Calculated properties

ωB97M-V//ωB97X-D3(BJ) run on post-reaction complex of the ligand exchange WOF4 + SiCl(CH3)3 → WOClF3 + SiF(CH3)3 in the gas phase, singlet (remark: not checked against measurements) finished: enthalpy relative to the separated reactants at 298 K = -71.8 kJ mol⁻¹
r2SCAN-D4//ωB97X-D3(BJ) run on product complex of the gas-phase protonolysis MoF6 + CH3C(O)OH → Mo(CH3C(O)O)F5 + HF, singlet (remark: not checked against measurements) finished: enthalpy relative to the separated reactants at 298 K = -0.3 kJ mol⁻¹
PBE0-D3(BJ)//ωB97X-D3(BJ) run on reactant complex (RC) of the protolysis MoO2I2(g) + H2O2(g) → MoO2(OOH)I(g) + HI(g), singlet (remark: not checked against measurements) finished: enthalpy relative to the separated reactants at 298 K = -30.4 kJ mol⁻¹
PW6B95-D3(BJ)//ωB97X-D3(BJ) (ωB97X-V for some structures) run on post-reaction complex of the ligand exchange WH(O)F3 + AlH3 → WH2(O)F2 + AlH2F in the gas phase, singlet (remark: not checked against measurements) finished: enthalpy relative to the separated reactants at 298 K = -233.9 kJ mol⁻¹
PW6B95-D3(BJ)//ωB97X-D3(BJ) run on product complex of the gas-phase protolysis Nb((CH3)3CN)(N(CH3)2)3 + CH3OH → Nb((CH3)3CN)(N(CH3)2)2(CH3O) + HN(CH3)2, singlet (remark: not checked against measurements) finished: enthalpy relative to the separated reactants at 298 K = -101.2 kJ mol⁻¹
PBE0-D3(BJ)//ωB97X-D3(BJ) run on the reactant complex of the gas-phase protolysis NiCl2 + HBr → NiBrCl + HCl, triplet (remark: not checked against measurements) finished: enthalpy relative to the separated reactants at 298 K = -40.4 kJ mol⁻¹
PW6B95-D3(BJ)//ωB97X-D3(BJ) run on post-reaction complex of the ligand exchange MoH(O)2I + SiH4 → MoH2(O)2 + SiH3I in the gas phase, singlet (remark: not checked against measurements) finished: enthalpy relative to the separated reactants at 298 K = 25.9 kJ mol⁻¹
PBE0-D3(BJ)//ωB97X-D3(BJ) (ωB97X-V for some structures) run on post-reaction complex of the ligand exchange RuHF4 + AlH3 → RuH2F3 + AlH2F in the gas phase, quartet (remark: not checked against measurements) finished: enthalpy relative to the separated reactants at 298 K = -196.8 kJ mol⁻¹
PW6B95-D3(BJ)//ωB97X-D3(BJ) run on reactant complex of the gas-phase protolysis Sc(Me-amd)Cp2 + N2H4 → Sc(NH2NH)Cp2 + HMe-amd, singlet; HMe-amd: N,N'-dimethylacetamidine, Me-amd: N,N'-dimethylacetamidinate (remark: not checked against measurements) finished: enthalpy relative to the separated reactants at 298 K = -43.5 kJ mol⁻¹
r2SCAN-D4//ωB97X-D3(BJ) run on reactant complex (RC) of the protolysis WOF4(g) + PH3(g) → WO(PH2)F3(g) + HF(g), singlet (remark: not checked against measurements) finished: enthalpy relative to the separated reactants at 298 K = -43.6 kJ mol⁻¹
ωB97M-V//ωB97X-D3(BJ) run on pre-reaction adduct of Sn(N(CH3)2)4 and HCOOH on the gas-phase protolysis path yielding Sn(N(CH3)2)3(HCOO) + HN(CH3)2, singlet (remark: not checked against measurements) finished: enthalpy relative to the separated reactants at 298 K = -52.6 kJ mol⁻¹
r2SCAN-D4//ωB97X-D3(BJ) run on reactant complex of the gas-phase oxygen transfer Mo(EtCp)2 + N2O → MoO(EtCp)2 + N2, triplet (remark: not checked against measurements) finished: enthalpy relative to the separated reactants at 298 K = -7.8 kJ mol⁻¹
ωB97M-V//ωB97X-D3(BJ) run on precursor complex in the gas-phase ligand metathesis of AlF3 with SiH(CH3)3 giving AlHF2 and SiF(CH3)3, singlet (remark: not checked against measurements) finished: enthalpy relative to the separated reactants at 298 K = -65.7 kJ mol⁻¹
ωB97M-V//ωB97X-D3(BJ) run on the reactant complex of the gas-phase ligand exchange Ta(CH3)Cl4 + Al(CH3)3 → Ta(CH3)2Cl3 + Al(CH3)2Cl, singlet (remark: not checked against measurements) finished: enthalpy relative to the separated reactants at 298 K = -28.2 kJ mol⁻¹